First-principles data

a shorted capacitor of polar (Pca21) ZrO2 (001) between W(110) electrodes, 8 cation planes thick, bcc W strained to fit the film, abrupt single-domain model, polarization counted from cubic fluorite, with 1/2 F added for each outermost cation at its top interface, polarized toward the top interface, planes counted from the interface that the polarization points away from | r2SCAN+rVV10 (remark: not checked against measurements) | DOS at the Fermi level in cation layer 1 0.093 per eV per cation | DOS at the Fermi level in cation layer 2 0.0058 per eV per cation | DOS at the Fermi level in cation layer 3 0.00027 per eV per cation | DOS at the Fermi level in cation layer 4 2.2e-05 per eV per cation | DOS at the Fermi level in cation layer 5 4e-05 per eV per cation | DOS at the Fermi level in cation layer 6 0.00052 per eV per cation
LuCu2 (#74) | RPBE (remark: not checked against measurements) | ρ₀λ product along a (constant mean free path approximation) 8.40 ×10⁻¹⁶ Ω m² | resistivity–mean free path product for transport along b, constant-λ approximation 16.3 ×10⁻¹⁶ Ω m² | ρ₀λ product along c (constant mean free path approximation) 15.4 ×10⁻¹⁶ Ω m² | direction-averaged ρ₀λ product (constant mean free path approximation) 12.2 ×10⁻¹⁶ Ω m²
monoclinic ZrO2 (P21/c), Rh on Zr's site, charge 0, spin 1/2, about C1 symmetry, nucleus: Zr with 7 O at 2.06 to 2.28 Å, 3.41 Å from the atom with the most spin | PBEsol on HSE06 geometries | site spin magnetisation (Voronoi-cell integration) 0.003 electrons
zinc-blende InP, P_In–P_In pair, charge 0, C1 symmetry, local vibrational mode: the 2nd highest of 15 found about its light atoms | RPBE at r2SCAN's lattice (remark: further local modes may be missing) | harmonic wavenumber for a supercell of 64 lattice sites with single-k-point sampling 385 cm^-1
vacant O site with H and F introduced, near the interface of amorphous HfO2 on amorphous SiO2, 1.2 Å into the amorphous HfO2 from interface 1 | HSE06 (remark: one site in one model; a nearby site is lower; a lower state of another sort isn't counted; a lower structure may be missing; not checked against measurements) | ΔEb (positive if bound) vs. free H and F atoms, charge +2 in both initial and final states 7.91 eV | Eb relative to isolated H and F atoms (positive if bound), EF at the valence-band maximum of a-HfO2 7.91 eV | energy released on binding a free H atom and a free F atom, EF at mid-gap of a-HfO2 7.91 eV
IrAl (#221), Cu diffusion by exchange with a vacancy, on Ir's site, paired with a vacancy of Ir | optB86b-vdW on r2SCAN geometries (remark: not checked against measurements; may not be converged with the cell's size) | solute–vacancy binding energy (positive = attractive) -0.11 eV
amorphous Ga-Zn oxide (Ga:Zn = 2:1), Ga atom (bonded to 4 O; 3.20 Å from the defect) at an O vacancy (charge 0; the missing O was bonded to 2 Ga and 1 Zn; nearest metals Ga at 1.5 Å, Ga at 1.6 Å, Zn at 2.4 Å, Zn at 3.1 Å and Ga at 3.2 Å) | r2SCAN (remark: such values missed their lab check; a learned potential made the glass) | NQCC C_Q for Ga-71 19.0 MHz | asymmetry ηQ of the quadrupole coupling tensor 0.25
cubic Y2O3 (#206), Zn_Y–V_Y pair, in the lowest form on its migration path | r2SCAN (remark: the pair may not be bound; a rival form or path lies close; not checked against measurements) | minimum eigenvalue of the elastic dipole tensor P(q = -4), electron chemical potential at the VBM (positive for a defect that expands the host) 6.5 eV | intermediate principal value of the elastic dipole tensor (positive = expansive) for charge state -4, Fermi level at the VBM 10.4 eV | largest principal value of the elastic dipole tensor in charge state -4 with the Fermi level at the VBM (positive for lattice expansion) 18.2 eV
freestanding corundum-type Ga2O3 (α phase, R-3c) nanosheet with (11-20) faces and a thickness of 4 cation layers, indexed on a 5.0 × 5.0 × 13.4 Å cell, bare | r2SCAN on r2SCAN+rVV10 geometries (remark: not checked against measurements) | absolute vacuum-level difference between the two surfaces 0.00 eV
bare non-crystalline Al2O3, O atom (bonded to C, and to Al of the surface) of intact adsorbed acetic acid, coverage 0.90 per nm² | r2SCAN on r2SCAN+rVV10 geometries (remark: one small patch, and a learned potential made the glass; at best metastable, as a reacted form is lower) | Bader charge on O in the ground state -1.34 e | final-state partial charge on O from Bader analysis, including the charge of the core hole -0.77 e | adsorbate Bader electron gain in the core-hole state (overstates charge transfer) 0.13
bare W(110), C atom (bonded to 3 H and N; one of 6 alike) of intact adsorbed SiH(NMe2)3, coverage 0.88 per nm² | PBEsol ΔSCF on r2SCAN+rVV10 geometries (remark: not checked against measurements; at best metastable, as a reacted form is lower) | ΔBE(C 1s) vs. C bonded to 3 H and N in SiH(NMe2)3(g) (adsorbate-free surface work function added) -0.63 eV
amorphous Ga-Zn oxide (Ga:Zn = 1:2), H atom (neighbours Ga at 1.67 Å (which has 4 O), Zn at 1.75 Å (3 O); nearest O at 2.75 and 2.92 Å) at an O vacancy holding one H (charge 0; as H on metal; the missing O was bonded to 2 Ga and 1 Zn; nearest metals Zn at 1.7 Å, Ga at 2.1 Å, Ga at 2.1 Å, Ga at 3.4 Å and Zn at 3.4 Å) | HSE06 on r2SCAN geometries (remark: a learned potential made the glass; it may ionize in a larger cell; this form is never the stable one in HSE06) | spin-up minus spin-down s-electron count in the atomic PAW sphere 0.012 electrons
vapor-phase ligand metathesis of SiH2Br2 with BH3 giving SiH3Br and BH2Br | transition-state theory with Eckart tunneling on PBE0-D3(BJ)//ωB97X-D3(BJ) (remark: not checked against measurements) | log₁₀ of the rate coefficient in cm³ molecule⁻¹ s⁻¹ at 100 °C in the high-pressure limit -16.7 | log₁₀ of the rate coefficient in cm³ molecule⁻¹ s⁻¹ at 200 °C in the high-pressure limit -16.0 | log₁₀ of the rate coefficient in cm³ molecule⁻¹ s⁻¹ at 300 °C in the high-pressure limit -15.5 | log₁₀ of the rate coefficient in cm³ molecule⁻¹ s⁻¹ at 400 °C in the high-pressure limit -15.2
Mo3Si (#223), Li_Si defect, rich limits set by the pure elements or spontaneous vacancies, ignoring other compounds | r2SCAN (remark: not checked against measurements) | Li impurity formation energy in the Mo-rich limit, referenced to bulk Li 0.79 eV | Li impurity formation energy in the Si-rich limit, referenced to bulk Li 2.11 eV
Si dangling bond (backed by two N and one O) with an added CH3 near the Si4O5N2/Si(001) interface, 1.9 Å into the amorphous Si4O5N2 from interface 1 | HISS (remark: one site in one model; the site was built around H, so may be tight; a lower structure may be missing; not checked against measurements) | passivation reaction energy (negative if exothermic) exchanging atoms with graphite and H2 molecules (Fermi level at mid-gap of Si) -2.09 eV | ΔE_pass (from CH4, 1/2 H2 released, EF at Si midgap, negative if exothermic) -0.64 eV
the reaction (CH3)2NNH2* → CH3N(CH2)NH2* + H* on Ir(111) precovered with 2.9 PF3 per nm², 1.03 nm² cell | harmonic transition-state theory on optB88-vdW//rev-vdW-DF2 (remark: the same calculation in rev-vdW-DF2 missed its lab check on clean surfaces' barriers; may be too fast, as any rise to the separated fragments isn't counted) | log10 of the rate constant of the forward reaction in s⁻¹ at 200 °C 2.8 | log10 of the rate constant of the forward reaction in s⁻¹ at 300 °C 4.5 | log10 of the rate constant of the forward reaction in s⁻¹ at 400 °C 5.8
bare Co(0001), surface Co atom (bonded to 9 Co, and to 2 C and Co of the adsorbate; 0.3 Å above the adsorbate-free surface's top heavy atom) beside the adsorbed product of the step CCTBA → CO* + C11H10Co2O5* (CCTBA dissociates at its Co-C bond), coverage 1.19 per nm² | RPBE ΔSCF on r2SCAN+rVV10 geometries (remark: its lab check passed, but had no case like this; the product may have lower forms; about the mean of a spin-split line) | ΔEB(Co 2p3/2) relative to the substrate line -0.35 eV
a-HfO2/a-In2O3 stack, O atom (bonded to 2 Hf at 2.02 to 2.06 Å and 1 In at 2.04 Å; 3.1 Å from the defect's centre; 1.2 Å into the amorphous HfO2 from the interface) at interstitial H (charge +1; 1.0 Å into the amorphous In2O3 from the interface) in a stack | HSE06 ΔSCF (remark: atoms' shifts narrowly missed their lab check; one small model of the interface; includes this model's interface dipole) | ΔEB(O 1s) referenced to the average line position inside the a-In2O3 layer without the defect 0.41 eV
ZnF2(110) slab, ligand transfer F* + CCl4 → Cl* + CFCl3, which hands Cl to a top Zn atom (originally bonded to 5 F), 1.65 nm² cell | HSE06-D3(BJ)//r2SCAN+rVV10 (remark: not checked against measurements) | binding energy of the reactant on the surface before reaction (negative if bound) -0.67 eV | E_rxn, isolated reactants to isolated products -0.48 eV | reaction energy before product desorption, relative to the separated reactants -1.10 eV | E_des(product) 0.62 eV
β-Si3N4(10-10) surface with 4.5 NH2 groups and 4.5 NH groups per nm², etch step (*N)2SiF2 + HF(g) → (*N)SiF3 + *NH (HF breaking the Si-N back bond, with a neighbouring group of the surface as the proton's relay; once the site has reacted with 1 HF), 1.32 nm² cell | RPBE//r2SCAN+rVV10 (remark: r2SCAN+rVV10 missed its lab check on barriers) | forward barrier from the adsorbed state 1.53 eV | transition-state energy relative to the separated reactants 0.97 eV | ΔE‡_rev 1.63 eV
monoclinic HfO2 (P21/c), Br on O's site, charge +2, spin 1/2, on the O site with 3 Hf at a mean 2.08 Å, about C1 symmetry, nucleus: Hf with 7 O at 2.04 to 2.30 Å, 2.12 Å from the atom with the most spin | DD-PBE0 on HSE06 geometries (remark: this charge is never the stable one; the isotropic part lacks core polarization) | ¹⁷⁷Hf Fermi contact hyperfine interaction -14.6 MHz | ¹⁷⁷Hf anisotropic hyperfine parameter b (A∥ = a + 2b) -0.60 MHz
TaB2 (#191), K diffusion by exchange with a vacancy, on Ta's site, paired with a vacancy of Ta | RPBE on r2SCAN geometries (remark: not checked against measurements; activation energies built on it missed their lab check) | migration energy in the (001) plane 6.18 eV | Em (3D), upper bound 8.46 eV | highest saddle-point energy for solute jumps, relative to the most stable solute–vacancy pair 3.45 eV
an O vacancy with added F near the interface of SiO2 on Si(001) (model 3), 0.3 Å into the Si from interface 1 | r2SCAN (remark: one site in one model; a metastable level in HSE06; the same calculation in HSE06 missed its lab check) | +1/0 CTL with respect to the VBM of Si 0.69 eV | 0/-1 CTL with respect to the VBM of Si 0.67 eV
W_6 cluster on the bare buckled-dimer Si(100) surface in its p(2×2) cell | r2SCAN+rVV10 (remark: this method missed its lab check; reactions weren't searched for, so a lower one may exist) | energy difference E(surface bonds broken) − E(lowest intact form) -2.12 eV
monoclinic (P21/c) HfO2 with Y on 6.25% of the cation sites and W on 3.12% of the cation sites, stress-free, one quasi-random Hf29Y2WO64 cell | LDA (remark: not checked against measurements) | relative energy with respect to the ferroelectric Pca2_1 phase -41.1 meV per formula unit
amorphous ternary oxide containing gallium and zinc in a mole ratio of 5 to 1, O atom (bonded to 2 Ga and 2 Zn at 1.88 to 2.08 Å), defect-free, quenched sample 8 | r2SCAN with semicore states (remark: such values missed their lab check; a learned potential made the glass) | electric quadrupole coupling constant C_Q of the O-17 nucleus -3.10 MHz
bilayer of α-In2Se3-type Ga2Te3 (fourfold side up) on α-In2Se3-type Ga2Te3 (fourfold side down) in AbBcA CaBbC stacking, sites lettered from the bottom, anions in capitals | rev-vdW-DF2 (remark: not checked against measurements; rough, as the gap is nearly or fully closed; a layer's own planes slip at some shifts, so it may keep its form only by symmetry) | VBM relative to the vacuum level above -4.511 eV | CBM energy referenced to the top-surface vacuum level -4.674 eV
Zr(NMe2)4 adsorbed on Si0.5Ge0.5(100)-(2×1), with one Cl on each dimer atom, coverage 0.82 per nm², reacted: split into ZrC6H18N3Cl (with Cl from the surface, unbound) and C2H6N (on Si), 1 Zr-N bond opened | r2SCAN+rVV10 (remark: not checked against measurements; one random arrangement of the alloy; other products may be lower) | reactive adsorption energy from the gas (negative if exothermic) -1.73 eV
the reaction BHCl2* → BHCl* + Cl* on Rh(100) | rev-vdW-DF2 (remark: further bonds break past the saddle) | d(Cl–B) at the transition state for the bond being cleaved 2.20 angstrom | absolute value of the transition-state imaginary frequency, frozen slab 158 cm^-1 | q_ads(TS), net Bader charge -0.24 e | ZPE difference between transition state and initial state -0.02 eV
α-quartz SiO2(0001) with a silanol number of 9.7 OH/nm² (all geminal), etch step (*O)SiF3 + ClF3(g) → *OClF2 + SiF4(g) (ClF3 breaking the last Si-O back bond; once the site has reacted with 1 HF), 1.44 nm² cell | HSE06-D3(BJ)//r2SCAN+rVV10 (remark: not checked against measurements; a better way to the gas may need less) | E_des of the gaseous product 0.33 eV
adsorbate-free Ru (0001) facet, surface Ru atom (bonded to H and 9 Ru; level with the adsorbate-free surface's top heavy atom) beside intact adsorbed Ti(OiPr)4, coverage 0.63 per nm² | RPBE ΔSCF on r2SCAN+rVV10 geometries (remark: its lab check passed, but had no case like this) | Ru 3d5/2 core-level binding energy relative to EF (calibrated against one experimental peak) 279.64 eV | ΔEB(Ru 3d5/2) relative to the substrate line -0.36 eV
gaseous Si(OMe)3(Me-amd), name: (N,N'-dimethylacetamidinato)trimethoxysilane | binary-encounter-Bethe (BEB) theory on Hartree-Fock orbitals with an ωB97M-V threshold (remark: this method missed its lab check) | maximum total electron-impact ionization cross section 28.8 Å²